Calculated properties

Within r2SCAN+rVV10, bis(ethylbenzene)molybdenum adsorbed on methylated amorphous SiO2 as a model for SiOCH, with 2.8 Si–CH3 nm⁻² and 1.4 OH nm⁻² (cell footprint 1.45 nm²) (remark: one patch of a glass that a learned potential made; the slab may have a lower form) is found to have a shortest distance from the molecule's Mo to the surface's H of 2.75 Å and a net Bader charge of the adsorbed molecule of 0.06 e.